First-principles data

Within MACE-MPA-0 (machine-learned potential), KYHf₂Te₆ (Amm2, orthorhombic) is found to have a lowest optical phonon frequency at Γ (imaginary shown as negative) of -44.37 cm-1.